K2Ce2SnSe6 (C2/m); r2SCAN+rVV10; electron density-of-states effective mass: 28 m₀; conduction band effective density of states N_c at 300 K: 3.7e+21 per cm³; spacing of the two lowest CBs: 0.00 eV; effective mass of holes: 5.5 m₀; hole DOS effective mass: 8.2 m₀; valence band effective density of states N_v at 300 K: 5.9e+20 per cm³